OsC4O4 [Ibam] by r2SCAN+rVV10 => crystal density 3.728 g/cc, ⟨d<sub>NN</sub>⟩ 1.240 Å, lattice parameter a 6.713 Å, unit-cell parameter b 13.88 Å, c-axis lattice parameter 5.779 Å, mean distance between the osmium site and the 4 closest atoms 1.944 Å
SrCa<sub>3</sub>Po<sub>4</sub> [Pm-3m], +0.5% biaxial strain parallel to (110) by hybrid DFT (HSE06) => crystal density 5.920 g/cc, ⟨d<sub>NN</sub>⟩ 3.316 Å, shortest center-to-vertex distance in the Po coordination polyhedron 3.316 Å, d<sub>max</sub> from Po to its first coordination shell 3.329 Å, ε<sub>zz</sub> (z normal to the (110) plane) -0.375 %
Hf<sub>4</sub>MoC<sub>2</sub>N<sub>3</sub> [I4mm] by DFT (PBEsol) => crystal density 12.83 g/cc, ⟨d<sub>NN</sub>⟩ 2.211 Å, lattice parameter a 3.171 Å, c-axis lattice parameter 22.56 Å, mean distance between the molybdenum site and the 6 closest atoms 2.246 Å
manganese carbide (Mn<sub>3</sub>C<sub>4</sub>) [Immm] by DFT (PBEsol) => crystal density 6.673 g/cc, ⟨d<sub>NN</sub>⟩ 1.731 Å, lattice parameter a 2.528 Å, unit-cell parameter b 3.641 Å, c-axis lattice parameter 11.51 Å, mean first-shell distance at the C site 1.490 Å
intermetallic V<sub>2</sub>Al [Cmcm] by DFT (PBEsol) => crystal density 5.243 g/cc, ⟨d<sub>NN</sub>⟩ 2.536 Å, lattice parameter a 4.236 Å, unit-cell parameter b 9.300 Å, c-axis lattice parameter 4.145 Å, shortest interatomic distance involving V 2.516 Å
intermetallic Pd<sub>7</sub>AgCuSn<sub>3</sub> [Imm2] by DFT (r2SCAN) => crystal density 10.96 g/cc, ⟨d<sub>NN</sub>⟩ 2.759 Å, lattice parameter a 4.105 Å, unit-cell parameter b 4.137 Å, c-axis lattice parameter 22.70 Å, mean first-shell distance at the Pd site 2.947 Å
magnesium palladium platinum germanide (MgPdPtGe<sub>2</sub>) [I-4m2] by DFT (r2SCAN) => crystal density 8.726 g/cc, ⟨d<sub>NN</sub>⟩ 2.592 Å, lattice parameter a 4.292 Å, c-axis lattice parameter 9.734 Å, mean distance between the magnesium site and the 16 closest atoms 3.252 Å
intermetallic Ru<sub>6</sub>CoCu [Pm-3] by DFT (r2SCAN) => crystal density 11.32 g/cc, ⟨d<sub>NN</sub>⟩ 2.443 Å, lattice parameter a 4.746 Å, mean distance between the copper site and the 12 closest atoms 2.653 Å
potassium cadmium magnesium arsenide (KCd<sub>2</sub>Mg<sub>2</sub>As<sub>3</sub>) [R-3m] by DFT (r2SCAN) => crystal density 4.323 g/cc, ⟨d<sub>NN</sub>⟩ 2.747 Å, lattice parameter a 4.450 Å, c-axis lattice parameter 36.10 Å, mean distance between the magnesium site and the 3 closest atoms 2.641 Å
NbSn<sub>3</sub>S<sub>2</sub>Se<sub>6</sub> [P3m1] by r2SCAN+rVV10 => crystal density 5.559 g/cc, ⟨d<sub>NN</sub>⟩ 2.643 Å, lattice parameter a 3.716 Å, c-axis lattice parameter 24.65 Å, mean distance between the niobium site and the 6 closest atoms 2.599 Å
Cd<sub>2</sub>Zn<sub>2</sub>SeTe<sub>3</sub> [Pmm2] by hybrid DFT (HSE06) => crystal density 5.575 g/cc, ⟨d<sub>NN</sub>⟩ 2.635 Å, lattice parameter a 4.389 Å, unit-cell parameter b 8.835 Å, c-axis lattice parameter 6.278 Å
SiC<sub>2</sub>N<sub>4</sub> [Pn-3m], +2% biaxial strain parallel to (001) by hybrid DFT (HSE06) => crystal density 1.236 g/cc, ⟨d<sub>NN</sub>⟩ 1.267 Å, shortest center-to-vertex distance in the C coordination polyhedron 1.199 Å, d<sub>max</sub> from C to its first coordination shell 1.199 Å, ε<sub>zz</sub> (z normal to the (001) plane) -4.399 %
ZrGeW<sub>2</sub>Si<sub>2</sub> [Amm2] by DFT (r2SCAN) => crystal density 10.41 g/cc, ⟨d<sub>NN</sub>⟩ 2.610 Å, lattice parameter a 3.596 Å, unit-cell parameter b 4.233 Å, c-axis lattice parameter 12.31 Å, mean distance between the zirconium site and the 10 closest atoms 2.763 Å
tantalum nickel silicide (TaNiSi<sub>3</sub>) [P2/m] by DFT (PBEsol) => crystal density 7.671 g/cc, ⟨d<sub>NN</sub>⟩ 2.255 Å, lattice parameter a 3.867 Å, unit-cell parameter b 3.620 Å, c-axis lattice parameter 10.20 Å, β (conventional cell) 100.7 °
Sr<sub>4</sub>N<sub>2</sub>FI [R-3m] by hybrid DFT (HSE06) => crystal density 4.758 g/cc, ⟨d<sub>NN</sub>⟩ 2.743 Å, lattice parameter a 3.895 Å, c-axis lattice parameter 41.78 Å, mean distance between the iodine site and the 6 closest atoms 3.442 Å
dibismuth triselenide (Bi<sub>2</sub>Se<sub>3</sub>) [Pccn] by DFT (r2SCAN) => crystal density 6.608 g/cc, ⟨d<sub>NN</sub>⟩ 2.735 Å, lattice parameter a 5.797 Å, unit-cell parameter b 16.48 Å, c-axis lattice parameter 6.892 Å, mean first-shell distance at the Se site 3.115 Å [observed: Bi2Se3 (R-3m): density 7500 kg/m³]
NdCu2GeP [I4mm] by DFT (PBEsol) => crystal density 7.766 g/cc, ⟨d<sub>NN</sub>⟩ 2.510 Å, lattice parameter a 4.005 Å, c-axis lattice parameter 9.998 Å, mean distance between the neodymium site and the 16 closest atoms 3.141 Å
V3Se4Te2 [P3m1], spins alternating (11-20) planes by rev-vdW-DF2 (remark: doubtful: the cells may differ in a second way, such as a distortion that only some of them made, so their differences needn't come from the stated change) => crystal density 6.296 g/cc
SbBi3 [Im-3m] by DFT (r2SCAN) => crystal density 9.366 g/cc, ⟨d<sub>NN</sub>⟩ 3.214 Å, lattice parameter a 6.427 Å, mean distance between the bismuth site and the 2 closest atoms 3.214 Å
L12 Fe<sub>3</sub>Ge, +1% axial strain in the [001] direction by DFT (PBEsol) => crystal density 8.649 g/cc, ⟨d<sub>NN</sub>⟩ 2.524 Å, shortest center-to-vertex distance in the Ge coordination polyhedron 2.524 Å, d<sub>max</sub> from Ge to its first coordination shell 2.542 Å, average strain perpendicular to the loading direction -0.415 %
NaSnF2Br [P21/m] by hybrid DFT (HSE06) => crystal density 4.048 g/cc, ⟨d<sub>NN</sub>⟩ 2.374 Å, lattice parameter a 6.686 Å, unit-cell parameter b 4.031 Å, c-axis lattice parameter 8.076 Å, β (conventional cell) 101.9 °
Cd<sub>2</sub>OSe [P4/nmm] by DFT (r2SCAN) => crystal density 6.985 g/cc, ⟨d<sub>NN</sub>⟩ 2.337 Å, lattice parameter a 4.286 Å, c-axis lattice parameter 8.279 Å, mean first-shell distance at the Cd site 2.257 Å
C<sub>3</sub>Si [Pmma] by DFT (r2SCAN) => crystal density 3.317 g/cc, ⟨d<sub>NN</sub>⟩ 1.694 Å, lattice parameter a 2.805 Å, unit-cell parameter b 2.817 Å, c-axis lattice parameter 8.124 Å, mean distance between the carbon site and the 4 closest atoms 1.709 Å
iron diselenide (FeSe<sub>2</sub>) [C2/m] by DFT (r2SCAN) => crystal density 6.931 g/cc, ⟨d<sub>NN</sub>⟩ 2.354 Å, lattice parameter a 17.69 Å, unit-cell parameter b 3.598 Å, c-axis lattice parameter 4.861 Å, β (conventional cell) 96.62 ° [observed: FeSe2 (Pnnm): density 7.134 g/cm³ (300 K)]